Computed values

According to r2SCAN+rVV10, the etch step (*Si)SiCl3 → *SiCl + SiCl2(g) (SiCl2 leaving) on Si(111) whose top-layer Si atoms each carry one H (A = 1.15 nm² per surface cell) has a d_Si-Cl (new bond, product) of 2.09 Å.